Computed values

| compound | space group | case | theory | result |
|---|---|---|---|---|
| orthorhombic InS | Pnnm | -1.5% biaxial strain in the (001) plane | PBEsol | distance from indium to the furthest atom in its first coordination sphere 2.747 angstrom; lattice strain perpendicular to the (001) planes 0.866 % |
| InCu₃O₂ | Pmma | pressurized to 4 GPa | r²SCAN | distance from indium to the furthest atom in its first coordination sphere 2.333 angstrom; relative volume change -7.515 % |
| In₂GaAl₃N₆ | Cm | +1.5% biaxial strain parallel to (001) | PBE | distance from indium to the furthest atom in its first coordination sphere 2.200 angstrom; lattice strain perpendicular to the (001) planes -1.135 % |
| Na₅InGe₂ | P2₁/m | +1.6% uniaxial deformation along [100] | PBEsol | distance from indium to the furthest atom in its first coordination sphere 2.543 angstrom; average strain perpendicular to the loading direction -0.385 % |
| InGa2AlSb4 | Pmm2 | -0.5% uniaxial strain along [100] | r²SCAN | distance from indium to the furthest atom in its first coordination sphere 2.801 angstrom; average strain perpendicular to the loading direction 0.116 % |
| In4Te2SeS | Fmm2 | - | PBEsol | distance from indium to the furthest atom in its first coordination sphere 3.472 angstrom |
| InAl₃As₄ | Cm | -2% uniaxial deformation along [001] | PBEsol | distance from indium to the furthest atom in its first coordination sphere 2.623 angstrom; average strain perpendicular to the loading direction 0.544 % |
| InAlPAs | Pmm2 | pressurized to 0.5 GPa | PBE | distance from indium to the furthest atom in its first coordination sphere 2.628 angstrom; relative volume change -0.768 % |
| In₃AlSb₂As₂ | C2 | +1.6% biaxial strain parallel to (100) | r²SCAN | distance from indium to the furthest atom in its first coordination sphere 2.848 angstrom; lattice strain perpendicular to the (100) planes -1.704 % |
| In₇Ga | Cmmm | +0.75% uniaxial deformation along [100] | PBE | distance from indium to the furthest atom in its first coordination sphere 3.402 angstrom; average strain perpendicular to the loading direction -0.294 % |
| Ba₂InSbSe₅ | Cmc2₁ | +2.25% uniaxial deformation along [001] | PBEsol | distance from indium to the furthest atom in its first coordination sphere 2.670 angstrom; average strain perpendicular to the loading direction -0.746 % |
| In₃GaTe₂Se₂ | F222 | +1.5% biaxial strain parallel to (010) | PBE | distance from indium to the furthest atom in its first coordination sphere 3.595 angstrom; lattice strain perpendicular to the (010) planes -0.985 % |
| In₈SeS₄Te₃ | Cmm2 | -0.75% uniaxial deformation along [001] | PBEsol | distance from indium to the furthest atom in its first coordination sphere 4.235 angstrom; average strain perpendicular to the loading direction 0.152 % |
| InGaAl₂O₆ | Cm | -3% uniaxial deformation along [100] | PBEsol | distance from indium to the furthest atom in its first coordination sphere 2.182 angstrom; average strain perpendicular to the loading direction 0.824 % |
| In₇GaAs₈ | Pm | -2.25% biaxial strain parallel to (001) | LDA | distance from indium to the furthest atom in its first coordination sphere 2.619 angstrom; lattice strain perpendicular to the (001) planes 1.454 % |
| In5Al2N7 | C2 | -0.8% biaxial strain in the (001) plane | PBEsol | distance from indium to the furthest atom in its first coordination sphere 2.166 angstrom; lattice strain perpendicular to the (001) planes 0.819 % |